Computed values

[r2SCAN+rVV10] thortveitite-type scandium digermanate: calculated E_gap = 5.07 eV
[GGA-PBEsol] GaAlB2N4 [Pm]: bulk elastic modulus = 264 GPa